With r2SCAN+D3(BJ), we obtain for Sb8Se5STe6 [Cm] a hole conductivity effective mass (directional harmonic mean) of 0.154 m_0.

Calculations on a Cd4HgS3Te2(0 1 0) slab [Cm] (4.3 Å film) with PBEsol yield an ionization potential (IP) of 5.60 eV.